According to DFT (r2SCAN), HfZrTi2O8 (P2) has a lattice parameter along the a axis of 4.721 Å, a b-axis length of 5.636 Å and a lattice parameter c of 5.094 Å.
At the DFT (PBEsol) level, the (10-10) surface of PdCrSb$_2$ (P-3m1) (14.1 Å thick film) shows a nearest-neighbor distance averaged over all atoms of 2.697 Å, a film thickness (nucleus to nucleus) of 12.79 Å and a closest atom–atom distance of 2.657 Å.